When tetragonal Cd2 Cs3 O8 Ti2 Tl1 (P-4, tetragonal) is calculated with r2SCAN meta-GGA (remark: doubtful), the m$_{h}$* (harmonic average over directions) is 2.014 m0.